DFT results

formula & symmetry & case & theory & remark & result \\
\hline
WV2O6 & P42/mnm & (100) surface, 9.3 Å film & HSE12s & doubtful: the run may have ended in a false, metastable or unconverged electronic or spin state & VBM depth below vacuum 7.37 eV \\
AgCu5 & Cmmm & (100) surface, 10.9 Å film & LDA & - & density of states within about 0.2 eV of the Fermi energy 0.301 states/eV per atom \\
RbAuC2 & P4/mmm & neutral Cu interstitial, 32-atom cell & DD-RSH-CAM & - & calculated largest gap near E$_{F}$ 3.048 eV; calculated E$_{gap}$ (HOMO-LUMO) 0.000 eV \\
LaMg$_{8}$ & - & thin film exposing the (110) face, about 14 Å thick ({100} on the underlying cubic axes), with In for the outermost Mg & WC & - & density of states within about 0.2 eV of the Fermi energy 0.583 states/eV per atom \\
FeSeS & #14 & - & r2SCAN & - & harmonic average of the effective mass of holes over crystal directions 0.842 m_e \\
Pt2Si & I4/mmm & Pb substituting for Si, 1 in 8 & r2SCAN & - & energy of substitution 3.09 eV \\
ScAgZnAl & F-43m & - & optPBE-vdW & - & density of states within about 0.2 eV of the Fermi energy 0.311 states/eV per atom; avg. Fermi velocity v$_{F}$ 7.754 10⁵ m/s \\
AlIn$_{2}$AsSb$_{2}$ & #6 & neutral point defect $\mathrm{Al_{As}}$ (next to 2 Al and 2 In), 24-atom cell, from the pure elements & PET-OMat-S (machine-learned potential) & - & defect formation energy 2.03 eV \\